Calculated properties

bulk solid phase of Al2O3 [R-3c], etch reaction 1/2 Al2O3(s) + 3 HCl(g) + en(g) → AlCl3(en)(g) + 1.5 H2O(g) (en = ethylenediamine) by rev-vdW-DF2//r²SCAN+rVV10 (remark: only r2SCAN+rVV10 has a lab check's verdict) => energy change of the overall reaction per etched atom -0.53 eV
SrF2(111), reaction Sr(PMe3)* + 2 F* → Sr vacancy + SrF2(PMe3)(g) at a top Sr atom (originally bonded to 7 F), lateral cell area of 1.29 nm² by r²SCAN+rVV10 (remark: not checked against measurements) => energy required for desorption of the etch product 6.55 eV
bond scission of adsorbed SiHBr that gives SiH* and Br* on molybdenum (321) by harmonic transition-state theory on r²SCAN+rVV10//rev-vdW-DF2 (remark: the same calculation in rev-vdW-DF2 missed its lab check on barriers; no saddle, as the path falls straight to the products) => lg(k_fwd/s⁻¹) at 200 °C 10.6, log10 of the reverse reaction rate per site in s⁻¹ at unit coverages and 300 °C -0.3
amorphous ternary oxide containing indium and gallium in a mole ratio of 1 to 2, O atom (bonded to 3 In and 1 Ga; to 2 In and 1 Ga without the defect; 2.84 Å from the defect) at an O vacancy with one H 3.6 Å away (charge -1; as H on metal; the missing O was bonded to 1 In and 2 Ga; the metals nearest to the vacant site are In at 1.5 Å, Ga at 1.7 Å, In at 2.5 Å, Ga at 3.0 Å and Ga at 3.3 Å) by r²SCAN (remark: not checked against measurements; a learned potential made the glass; metals trap two of the electrons, and in HSE06 such forms are almost never as stable as charge +1; without the cell's charged background, about 0.2 eV higher per unit of positive charge; with the core hole its sign may differ) => initial-state O 1s core-level binding energy shift relative to the O average in the defect-free film -0.29 eV, change in the atom's initial-state O 1s binding energy on introducing the defect -0.24 eV
amorphous multicomponent oxide with In, Ga and Zn cations in a mole ratio of 5:1:6, O atom (bonded to 3 In and 1 Zn; 3.98 Å from the defect) at interstitial H (charge +1; as a hydroxyl; nearest metals In at 2.5 Å, In at 2.6 Å, In at 2.7 Å, Ga at 2.7 Å and Zn at 3.0 Å) by r²SCAN (remark: such values missed their lab check; a learned potential made the glass) => oxygen-17 quadrupolar coupling C_Q 2.04 MHz, quadrupolar asymmetry 0.71
amorphous multicomponent oxide with In, Ga and Zn cations in a mole ratio of 1:4:1, O atom (bonded to 2 Ga and 1 Zn; 3.10 Å from the defect) at an O vacancy (charge 0; the missing O was bonded to 1 In, 1 Ga and 1 Zn; nearest metals Ga at 1.5 Å, In at 1.6 Å, Zn at 2.2 Å, Ga at 3.3 Å and Ga at 3.6 Å) by r²SCAN (remark: not checked against measurements; a learned potential made the glass; with the core hole its sign may differ) => initial-state O 1s core-level binding energy shift relative to the O average in the defect-free film -0.04 eV, change in the atom's initial-state O 1s binding energy on introducing the defect 0.26 eV
c-In2O3, Ag_In, on In bonded to 6 O at 2.18 Å on average, magnetization 0 μB per cell at charge +2 and 1 μB per cell at charge +1 by HSE (remark: a lower electronic state was found; from an extrapolated curve; such barriers missed their lab check, and real ones can be far lower) => classical electron trapping barrier from configuration-coordinate potential energy curves, defect charge +2 before capture 0.46 eV
La atom dissolved interstitially in amorphous TaC, atom relaxed after insertion at the largest voids, unweighted mean over sites by RPBE on r²SCAN geometries (remark: the same calculation in r2SCAN missed its lab check; a learned potential made the glass; some hops end in hardly any well; the glass settled further at some sites; other atoms move most in some hops; some hops don't start from their lowest state; single hops understate the barrier to diffusion) => energy barrier of the most facile single hop 2.11 eV
TeO2 in non-crystalline form, reaction Te-O + HF → Te-F + H-O of one molecule with one Te-O bond, one representative site, d(Te–O) = 1.99 Å, ∠Te–O–Te = 126°, attacked Te bound to 4 O, leaving O to 2 Te by r²SCAN+rVV10 (remark: this method missed its lab check on reaction energies; a learned potential made the glass; other bonds change too; the molecule splits at another bond first; the attacked bond doesn't fully break) => reaction energy ΔE referenced to the isolated molecule and the bare glass, negative if favorable 0.46 eV
interstitial H in amorphous In-Al-Zn oxide (In:Al:Zn = 3:1:2), 154-atom sample no. 4 by r²SCAN + transition-state theory (remark: a learned potential made the glass; not checked against measurements) => proton diffusivity relative to that of the deuteron at 100 °C 1.2, proton diffusivity relative to that of the deuteron at 200 °C 1.2, proton diffusivity relative to that of the deuteron at 300 °C 1.2, proton diffusivity relative to that of the deuteron at 400 °C 1.2
single Hf adatom at a triangular-microfacet step edge (B step) on the (111) face of Al by transition-state theory on PBEsol with r²SCAN+rVV10's prefactor (remark: the same calculation in r2SCAN+rVV10 missed its lab check on barriers; the adatom is metastable, as it's lower once it enters or rearranges the surface) => hop frequency per pathway for crossing the descending step at 25 °C 1.6e-05 s⁻¹, hop frequency per pathway for crossing the descending step at 100 °C 0.043 s⁻¹, hop frequency per pathway for crossing the descending step at 250 °C 340 s⁻¹, hop frequency per pathway for crossing the descending step at 400 °C 49000 s⁻¹
bond scission of adsorbed HCOOH that gives COOH* and H* on iridium (100) by harmonic transition-state theory on rev-vdW-DF2 (remark: this method missed its lab check on barriers) => lg(k_fwd/s⁻¹) at 200 °C 8.9, lg(k_fwd/s⁻¹) at 300 °C 9.5, lg(k_fwd/s⁻¹) at 400 °C 9.9, log10 of the reverse reaction rate per site in s⁻¹ at unit coverages and 300 °C 1.1, log10 of the reactive sticking coefficient at 300 °C -0.2
a single Au adatom on monolayer h-BN under 3% of biaxial tension by GGA-PBEsol (remark: the same calculation in r2SCAN+rVV10 missed its lab check on barriers) => activation energy for adatom hopping along the easiest direction 0.041 eV
InGaZnO4 [P2/m], O_i-Ga_Zn pair, ordered cation arrangement, net magnetization 1 μB (q = 0), 0 μB (q = -1) by HSE (remark: one charge is never the lowest (negative U); such energies were too low in their lab check) => E_opt (vertical), electron photoionization to the conduction band from charge -1 2.54 eV, vertical photoluminescence energy for hole capture at charge -1 0.48 eV
RhAl [Pm-3m], random distribution of Mg on the Al sublattice, Al-site fraction 50%, overall site fraction 25.0/100, no phonons, direction-averaged by PBEsol + Kubo-Greenwood (remark: the extrapolation to zero broadening is over 20% unsure) => residual (zero-temperature) resistivity 7.5 micro-ohm cm, concentration-normalised residual resistivity of the defects 0.30 μΩ cm per % of sites
NiCl2(10-14) slab with one more NiCl2 unit, reaction Ni* + 2 Cl* + 2 HBr(g) → NiBr2(g) + 2 HCl(g) at the added Ni atom (originally bonded to 4 Cl), lateral cell area of 1.44 nm² by ωB97M-V//r²SCAN+rVV10 (remark: r2SCAN+rVV10 missed its lab check on which materials etch) => energy change of the overall reaction per etched atom 1.20 eV
wurtzite AlN [P63mc], Mn on Al's site, charge -1, spin 5/2, about C3v symmetry, nucleus: N with 3 Al at 1.84 to 1.85 Å and 1 Mn at 2.06 Å, 2.06 Å from the atom with the most spin, mean of 3 alike by HSE => nitrogen-14 hyperfine interaction tensor eigenvalue closest to zero 0.45 MHz, ¹⁴N principal hyperfine coupling constant (middle by magnitude) 0.56 MHz, A(¹⁴N) principal value (largest in magnitude) 1.18 MHz, part of the ¹⁴N hyperfine constant a_iso due to core-electron spin polarization -0.39 MHz
MgZnSe2 [P-4m2], Sc_Zn, ordered alloy by HSE (remark: this method missed its lab check on levels) => full width at half maximum of the emission band at 300 K for hole capture at charge 0 0.31 eV
the reaction SiH3N(CH3)2* → N(CH3)2* + SiH3* on Si-terminated Mo3Si(110) precovered with 3.7 PF3 per nm², 1.35 nm² cell by RPBE//rev-vdW-DF2 (remark: the layer rearranges into a higher form than its reference, and a lower one may exist; the reactant is unbound in this method, so this means little) => activation energy from the adsorbed reactant 1.45 eV
an α-In2Se3-type monolayer of Ga2SSe2 (S-Ga-Se-Ga-Se from the bottom), the polar form is the one with its fourfold metal below, in the reversed form with its fourfold metal above, on the polar form's lattice by HSE06 on r²SCAN+rVV10 geometries (remark: not checked against measurements) => energy relative to the polar phase 34.80 meV per 5-atom cell, ΔV (vacuum above minus vacuum below) 1.638 V
bare CoSi2(111), ending in a Si-Co-Si trilayer, surface Si atom (bonded to 3 Co and 3 Si, and to C of the adsorbate; level with the adsorbate-free surface's top heavy atom; one of 2 alike) beside reacted InMe3 (split into CH3In (on Co and Si), CH3 (on Co and Si) and CH3 (on Si)), coverage 0.91 per nm² by r²SCAN on r²SCAN+rVV10 geometries (remark: other products may be lower) => Bader charge on Si in the ground state 1.03 e, final-state partial charge on Si from Bader analysis, including the charge of the core hole 0.00 e, highest minus lowest initial-state Si 2p3/2 core-level shift (CLS) among like atoms 0.06 eV
second TS in the Sc-N bond-breaking reaction of the ScN model cluster ScF2(H2O)-NHSc(OH)2(H2O) with HF2⁻(aq), 3 further explicit waters, etchant at 1 mol/L, a path on which the metal first binds the new group; at this point: Sc-F forms by B3LYP-D4/C-PCM => Sc–N(leaving group) distance 2.173 Å, magnitude of the imaginary vibrational frequency 118 cm^-1, d(Sc–F) of the forming bond 2.848 Å, angle between the incoming and leaving groups at the reaction center 93 degrees
aqueous half-reaction [Co(C10H12N2O8)]⁻ + H2O + e⁻ ⇌ [Co(C10H12N2O8)(H2O)]²⁻, ligand, in any protonation state: ethylenediaminetetraacetate by ωB97M-V/SMD//B3LYP-D4 with 12 explicit outer waters (remark: the method's mean absolute error on like measurements is 0.19 V) => standard electrode potential vs SHE 0.70 V
Ta [P42/mnm], Ir_i by optB86b-vdW on r²SCAN geometries (remark: not checked against measurements) => E_sol(Ir) vs. bulk Ir 1.61 eV